First-principles data

GaN, Rh at an interstitial site, charge +1, spin 1, about C3v symmetry, nucleus: Ga with 4 N at 1.84 to 2.13 Å and 1 Rh at 2.30 Å, 2.3 Å from the atom with the most spin, mean of 3 alike | DD-PBE0 on HSE06 geometries | C_Q(⁶⁹Ga): -60.4 MHz | local spin population from Voronoi analysis: -0.006 electrons